First-principles data

GdAuAl [P-62m, #189] | r2SCAN | net magnetic moment 2.50 μB per atom
ScCuZn [Amm2, #38] | r2SCAN | net magnetic moment 0.00 μB per atom
Li2PdPt2O7 [C2/m] | r2SCAN | net magnetic moment 0.00 μB per atom
Ba2Au [Pnma] | r2SCAN | net magnetic moment 0.00 μB per atom
Mg4Sb2O9 [P-3c1] | r2SCAN | net magnetic moment 0.00 μB per atom
Ta2BSe2 [R-3m, #166] | r2SCAN+rVV10 | net magnetic moment 0.00 μB per atom
CsTc3Te3 [Immm] | r2SCAN+rVV10 (remark: the magnetic order is undecided) | net magnetic moment 0.00 μB per atom
TlAuS2 [Pnnm, #58] | r2SCAN | net magnetic moment 0.00 μB per atom
HfH2(BH4) [Pban, #50] | r2SCAN+D4 | net magnetic moment 0.00 μB per atom
AgNiF3 [I4/mcm, #140] | r2SCAN | net magnetic moment 0.00 μB per atom
Li3TaS4 [P-43m] | r2SCAN | net magnetic moment 0.00 μB per atom
YNiC [P42/mmc, #131] | r2SCAN | net magnetic moment 0.00 μB per atom
Cs2MoO2S2 [C2/c, #15] | r2SCAN+rVV10 | net magnetic moment 0.00 μB per atom
InAl3Te6 [Cm] | r2SCAN | net magnetic moment 0.00 μB per atom
KNa2Be3Sb3 [P3m1] | HSEsol | net magnetic moment 0.00 μB per atom
TaNbB2O8 [I-4m2, #119] | r2SCAN | net magnetic moment 0.00 μB per atom
YRh3 [P63/mmc, #194] | r2SCAN | net magnetic moment 0.00 μB per atom
Ti8O11 [P1, #1] | r2SCAN+U | net magnetic moment 0.11 μB per atom
AgPO3 [I-4m2] | PBE | net magnetic moment 0.00 μB per atom
NaHCl2 [R-3m, #166] | PBE | net magnetic moment 0.00 μB per atom
Nb3Mo3Ir2 [R32, #155] | r2SCAN | net magnetic moment 0.00 μB per atom
KPt2O4 [I41/a, #88] | PBEsol | net magnetic moment 0.00 μB per atom
BaBe2O3 [P6/mmm, #191] | HSE06 | net magnetic moment 0.00 μB per atom
Fe4NiP [P-3m1, #164] | r2SCAN | net magnetic moment 1.83 μB per atom